Compound & Case & Functional & Remark & E$_m$ of the substitutional P–Cu vacancy pair along [$\bar{1}$01] [eV] & E$_m$ of the substitutional P–Cu vacancy pair along [1$\bar{2}$1] [eV] \\
\hline
phosphorus diffusion along the CSL heterointerface of Cu(111) and Ta-terminated TaN(0001) in the WC structure & 4:3 surface unit cells, twist angle 30°, in-plane strain in TaN of -0.6% and -0.6% & RPBE & the same calculation in r2SCAN missed its lab check; an idealized interface & 0.63 & 0.63 \\